Simulation summary

Crystal & Symmetry & Functional & Remark & Energy of mixing from CaAu5 and CaAg5 in the F-43m structure [meV/atom] \\
\hline
AuAg$_{4}$Ca & R3m, rhombohedral & TPSS & doubtful: it includes the strain energy of another functional's geometry & -27.81 \\